Simulation summary

r²SCAN run on AlN [#186], Ga on Al's site at the prismatic stacking fault on (11-20), R = 1/2[1-101], q = 0 (remark: not checked against measurements) finished: segregation energy at the site closest to the fault plane (negative = bound) = -0.055 eV
GGA-PBEsol run on Ru [P63/mmc], under a constant hydrostatic pressure of 4 GPa, in shear on (0001) along [1-100], other stresses relaxed, stress and strain counted from the hydrostatic state finished: true shear stress τ at γ = 17.5% = 10.5 GPa
RPBE//r²SCAN+rVV10 run on structurally rearranged, initially clean (001) face of monoclinic HfO2 that has adsorbed 5.7 HF molecules per square nanometer, 1.05 nm^2 surface supercell (remark: a rebuilt layer, which a real surface needn't reach) finished: ΔE_vac vs. the unmodified surface (referenced to the potential deep in the slab) = -0.32 eV
r²SCAN run on amorphous In-Ga-Zn oxide (In:Ga:Zn = 1:4:1), O atom (bonded to 1 In, 2 Ga and 1 Zn; 3.27 Å from the defect) at an O vacancy (charge +2; the missing O was bonded to 1 In and 2 Ga; nearest metals Ga at 1.7 Å, Ga at 2.1 Å, In at 2.8 Å, Zn at 3.0 Å and Ga at 3.4 Å) (remark: not checked against measurements; a learned potential made the glass; without the cell's charged background, about 0.2 eV higher per unit of positive charge; with the core hole its sign may differ) finished: initial-state contribution to the O 1s binding energy shift from the average over O atoms in the defect-free film = 0.42 eV, initial-state ΔBE(O 1s) vs. the same atom without the defect = 0.09 eV
r²SCAN molecular dynamics run on graphite(0001) surface, one impact of a neutral 5 eV Ar atom, 45° off normal, 0 K slab, initial line of flight 1.47 and 0.92 Å from two C atoms of the top layer, depth z positive into the slab from the outermost host atom (remark: one trajectory, not a mean) finished: projectile nearest-neighbour distance after 1.3 fs = 3.51 Å, projectile nearest-neighbour distance after 15.6 fs = 3.06 Å, projectile nearest-neighbour distance after 28.6 fs = 2.73 Å, projectile nearest-neighbour distance after 44.2 fs = 2.39 Å, projectile nearest-neighbour distance after 49.4 fs = 2.35 Å, projectile nearest-neighbour distance after 62.4 fs = 2.50 Å
GGA-PBEsol run on perovskite-structured SrTiO3, (111) film at +3% biaxial strain, space group Cc, pseudocubic axes a ≤ b ≤ c, single domain at 0 K and fixed strain (remark: the same calculation in r2SCAN+rVV10 missed its lab check; the cell is polar, so this may be a frozen ferroelectric's response; omits the quantum motion that keeps real SrTiO3 non-polar) finished: average static permittivity ⟨εs⟩ = 85.7, zero-frequency dielectric constant for E ⊥ film plane = 60.0, static relative permittivity along the a axis = 57.2, εb(0) = 98.1, static k value in the c direction = 102
DD-PBE0 on HSE06 geometries run on bixbyite In2O3 [Ia-3], Mg on In's site next to a vacancy of In, charge 0, spin 1, on the In site with 6 O at a mean 2.18 Å and the In site with 6 O at a mean 2.19 Å, about C1 symmetry, nucleus: In with 5 O at 2.08 to 2.18 Å, 3.62 Å from the atom with the most spin finished: ¹¹⁵In nuclear quadrupole coupling constant = 347 MHz, integrated spin magnetization in the atom's Voronoi volume = 0.002 electrons
B2GP-PLYP-D3(BJ)//ωB97X-D3(BJ) run on gaseous GaFCl2, name: dichlorofluorogallium (remark: not checked against measurements) finished: adiabatic ionisation potential (AIP) = 11.69 eV, EA_vert = 0.49 eV, adiabatic electron affinity = 1.85 eV, anion vertical electron detachment energy (VEDE) = 3.19 eV
r²SCAN+rVV10 run on layered hexagonal GaN doped with 16.7 cat% Gd, held flat, Ga40Gd8N48 SQS supercell, one configuration, coherent with wurtzite (0001) at 0% biaxial strain finished: Q_Bader(Ga), mean = 1.65 e, Q_Bader(Gd), mean = 1.91 e, Q_Bader(N), mean = -1.70 e
HSE06 on r²SCAN geometries run on amorphous In-Ga-Zn-O (In:Ga:Zn = 4:1:1), Ga atom (neighbours O at 1.87, 1.90, 1.92 and 2.01 Å; H at 1.78 Å; nearest metal Ga at 3.13 Å; 1.78 Å from the defect) at an O vacancy holding one H (charge -1; as H on metal; the missing O was bonded to 1 In and 2 Ga; nearest metals Zn at 1.7 Å, In at 1.8 Å, In at 2.3 Å, In at 2.4 Å and Ga at 3.5 Å) (remark: such values missed their lab check; a learned potential made the glass; metals trap two of the electrons, and in HSE06 such forms are almost never as stable as charge +1) finished: ⁷¹Ga QCC (C_Q) = 9.5 MHz, EFG tensor asymmetry = 0.46
harmonic transition-state theory on optB88-vdW//rev-vdW-DF2 run on reaction Mo(CH2CHCH2)Cp(CO)2* → MoCp(CO)2* + CH2CHCH2* on Mo(110) precovered with 11.4 H per nm², cell cross-section 1.75 nm^2 (remark: the same calculation in rev-vdW-DF2 missed its lab check on clean surfaces' barriers; an adsorbed state may be short-lived; the path may rise further; only an estimate, as no saddle converged; may be too fast, as any rise to the separated fragments isn't counted) finished: 200 °C forward rate constant, log10(k/s⁻¹) = 11.0, 300 °C forward rate constant, log10(k/s⁻¹) = 11.4, 400 °C forward rate constant, log10(k/s⁻¹) = 11.7
B2GP-PLYP-D3(BJ)//ωB97X-D3(BJ) run on gas-phase dissociation InMe2(OtBu) → InMe2 + OtBu (remark: not checked against measurements) finished: BDE(0 K) = 3.55 eV
LAK on r²SCAN geometries run on a-InGaZnO4 (cooling rate 270 K/ps), O atom (bonded to 2 In and 2 Zn; 2.74 Å from the defect) at an O vacancy holding two H (charge +2; as one H on metal and a hydroxyl; the missing O was bonded to 2 Ga and 1 Zn; nearest metals Ga at 1.8 Å, Zn at 1.9 Å, Ga at 2.4 Å, In at 2.8 Å and Zn at 3.6 Å) (remark: such values missed their lab check; a learned potential made the glass; includes a lasting rearrangement of the glass) finished: nuclear quadrupole coupling constant C_Q of ¹⁷O = -2.33 MHz
LC-ωPBE-D3(BJ)/SMD//B3LYP-D4 run on aqueous cleavage of the Si-Si bond of SiH3-SiH3 (a cluster model of silicon) by OH⁻ with N(CH3)4⁺, 3 additional explicit water molecules, 1 M preassociated etchant, associative pathway (remark: this method missed its lab check) finished: relative free energy of the product complex (PC) at 25 °C, with the sum of the isolated reactants set to zero = -65.9 kJ/mol
GGA-PBEsol run on Si [#227], ordered alloy with B on 1 of 32 Si sites, cell formula Si31B, SG I-43m, charge 0 finished: average lattice parameter a referred to the host unit cell = 5.382 Å
ωB97M-V/SMD//B3LYP-D4 run on the aqueous cleavage of the Si-N bond of Si(NHSiH3)3-NH2 (a cluster model of silicon nitride) by HF with H3PO4, 3 further explicit waters, etchant at 1 mol/L, its parts already together, associative path (remark: this method missed its lab check) finished: electronic energy change from the isolated reactants to intermediate 3 (adduct) = -153.9 kJ/mol, TS4 electronic energy relative to infinitely separated reactants (Si-O bond scission) = -102.1 kJ/mol, IM4 adduct electronic energy relative to the sum of the isolated reactant energies = -145.7 kJ/mol, electronic energy of the fifth transition state relative to the separated reactants (H transfer) = -124.2 kJ/mol, ΔE_elec(separated reactants → adduct IM5) = -129.8 kJ/mol, electronic energy of the sixth transition state relative to the separated reactants (Si-N breaks) = -92.0 kJ/mol
harmonic transition-state theory on RPBE//rev-vdW-DF2 run on *Al(CH3)3 decomposition to *Al(CH3)2 + *CH3 over the Al-terminated (001) facet of θ-phase CuAl2 with CH3 preadsorbed at 4.1 nm⁻², cell cross-section 1.46 nm^2 (remark: the surface itself rearranges; the saddle has no imaginary mode on a rigid slab; may be too fast, as any rise to the separated fragments isn't counted) finished: 200 °C forward rate constant, log10(k/s⁻¹) = 6.5, 300 °C forward rate constant, log10(k/s⁻¹) = 7.4, 400 °C forward rate constant, log10(k/s⁻¹) = 8.0
HSE run on alpha-GeSe [#62], point defect S_Se, Δμi = 0 for all elements, relative to the elemental phases (remark: not checked against measurements) finished: formation energy with the Fermi level at midgap = -0.05 eV, q minimizing the formation energy E_f(q) at EF = Eg/2 above the VBM = 0.00 e, formation energy in the 0 charge state with the Fermi level at the valence band maximum = -0.05 eV
r²SCAN+rVV10 + harmonic transition-state theory on rescaled r²SCAN geometries and vibrations run on Al3Sc [#221], iodine diffusing interstitially, at rest I takes a site of Al and pushes that atom out, under 1 bar of I2, as if the solution stayed dilute and no compound formed (remark: not checked against measurements; the small cell strains the interstitial, raising its energy; the small cell strains the saddle, raising its energy) finished: base-10 logarithm of the permeability in atoms per meter per second at 100 °C = -73.5, base-10 logarithm of the permeability in atoms per meter per second at 400 °C = -32.9, base-10 logarithm of the permeability in atoms per meter per second at 800 °C = -14.1
r²SCAN+rVV10 run on O dangling bond (backed by three Hf) near the interface of amorphous HfO2 on monolayer WS2, a-HfO2 side of interface 2, d = 1.5 Å (remark: one site in one model; shallow levels aren't counted) finished: charge state stable throughout the bandgap of single-layer WS2 = -1 e
PBEsol ΔSCF on r²SCAN+rVV10 geometries run on pristine (010) facet of Pnma NiSi (smallest lattice constant b), C atom (bonded to H, C and S, and to Si of the surface) of intact adsorbed thiophene, θ = 0.89 nm⁻² (remark: not checked against measurements; the thin slab distorts; the surface is metastable, as it has a lower form) finished: core-level C 1s binding-energy shift (relative to C bonded to H, C and S in gaseous thiophene, after adding the adsorbate-free surface's work function) = -1.12 eV
HSE06 on r²SCAN+rVV10 geometries run on zinc blende AlN with Be on 4.17% of the cation sites and O on 4.17% of the anion sites, stress-free, one quasi-random Al46Be2N46O2 cell (remark: this method missed its lab check) finished: theoretical energy gap (counting any defect levels) = 4.5 eV
a collision-limit estimate on r²SCAN-D4//PBE0-D3(BJ) run on gas-phase reaction Ga(Me-amd)3 → Ga(Me-amd)2 + Me-amd, Me-amd: N,N'-dimethylacetamidinato (remark: not checked against measurements) finished: log10 of an upper bound on the high-pressure rate constant in s⁻¹ at 200 °C = -16.4, log10 of an upper bound on the high-pressure rate constant in s⁻¹ at 300 °C = -9.9, log10 of an upper bound on the high-pressure rate constant in s⁻¹ at 400 °C = -5.3
HSE06 on r²SCAN+rVV10 geometries run on tetragonal (P42/nmc) ZrO2 with Sr on 3.12% of the cation sites and compensating vacancies on 1.56% of the O sites, clamped to the polar phase's (111) plane at +2% biaxial strain, in its own lowest orientation, one quasi-random Zr31SrO63 cell (remark: the same calculation in r2SCAN+rVV10 missed its lab check; the tetragonal cell is distorted, and is tetragonal only on average) finished: energy relative to the polar orthorhombic Pca2_1 film = 5.2 meV per formula unit